Computed values

- AlMn (Pm-3m, no. 221), moments at tetrahedral angles: DFT (LDA) density of states within about 0.4 eV of the Fermi level 1.056 states/eV per atom, largest spin moment on one atom 1.651 μB, energy relative to the parallel start 73.43 meV per Mn atom; vs measured: AlMn (τ, P4/mmm): ordered moment = 1.94 μB (for Mn)
- S2Sb2Se (Pnnm, no. 58): PET-OMAD-S+D3(BJ) (machine-learned potential) elastic Debye temperature 244.2 K
- Co3Mn2Ni3Pt4 (P2/m, no. 10), (001)-plane biaxial strain: +4.5%: MGGAC computed band gap 0.0 eV
- HfN2TiZr2 (Pm, no. 6): DFT-PBEsol volume 15 Å³ per atom